At the vdW-DF-C09 level, IrNi₂InB (P4/mmm) shows a density of states within about 0.2 eV of the Fermi level of 0.526 states/eV per atom.
At the SCAN+rVV10 level, Mo₂VC (P6₃/mmc) shows a magnetic moment of 0.20 μB per atom.